Hf4C3 (space group #166) / derived from our DFT code (r²SCAN) and from the RPA on formation and cohesion (on r²SCAN's orbitals) / discrepancy in energy of formation between the random-phase approximation and the exchange-correlation functional 0.031 eV/atom
Ta2V3Si (space group #194) / derived from our DFT code (r²SCAN) and from the RPA on formation and cohesion (on r²SCAN's orbitals) / discrepancy in energy of formation between the random-phase approximation and the exchange-correlation functional 0.054 eV/atom
B2 TiRu / derived from ABINIT (r²SCAN) and from the RPA on formation and cohesion (on r²SCAN's orbitals) / discrepancy in energy of formation between the random-phase approximation and the exchange-correlation functional 0.044 eV/atom
rutile-type osmium dioxide / derived from our DFT code (r²SCAN) and from the RPA on formation and cohesion (on r²SCAN's orbitals) / discrepancy in energy of formation between the random-phase approximation and the exchange-correlation functional 0.108 eV/atom
Mg3ZrCu8 (space group #156) / derived from VASP (r²SCAN) and from the RPA on formation and cohesion (on r²SCAN's orbitals) / discrepancy in energy of formation between the random-phase approximation and the exchange-correlation functional 0.00 eV/atom
C14 HfAl2 / derived from VASP (r²SCAN) and from the RPA on formation and cohesion (on r²SCAN's orbitals) / discrepancy in energy of formation between the random-phase approximation and the exchange-correlation functional 0.086 eV/atom
MoCrAl2B2 (space group #38) / derived from our DFT code (r²SCAN) and from the RPA on formation and cohesion (on r²SCAN's orbitals) / discrepancy in energy of formation between the random-phase approximation and the exchange-correlation functional 0.01 eV/atom